Simulation summary

crystal & symmetry & system & functional & result & observed \\
\hline
hcp zinc & - & - & GGA-PBE & cell length a 2.648 Å; crystal density 7.090 g/cc; ⟨d$_{NN}$⟩ 2.648 Å; mean Zn–neighbor distance (12 nearest neighbors) 2.798 Å & a = 2.66, c = 4.95 Å (hcp), density 7200 kg/m³ (approximate value) \\
indium nitride & - & (110)-oriented slab, film thickness ~8 Å & GGA-PBEsol & cell length a 3.288 Å; lattice parameter b 4.650 Å; ⟨d$_{NN}$⟩ 2.259 Å; thickness between the outermost atoms 6.507 Å & - \\
alpha-manganese arsenide & - & - & GGA-PBE & cell length a 3.651 Å; lattice parameter c 5.500 Å; crystal density 6.790 g/cc; ⟨d$_{NN}$⟩ 2.517 Å; mean As–neighbor distance (6 nearest neighbors) 2.517 Å & a = 3.72, c = 5.7 Å (NiAs type, composition may deviate from nominal), density 6.17 g/cm³ (powder, 293 K) \\
calcite-type gallium borate & R-3c, rhombohedral & Si-for-B substitution, 1 out of 8 & GGA-PBEsol & cell length a 4.639 Å; lattice parameter c 14.31 Å; mean dopant-site bond length (CN = 3) 1.674 Å; lattice volume change on a per-atom basis 3.179 % & - \\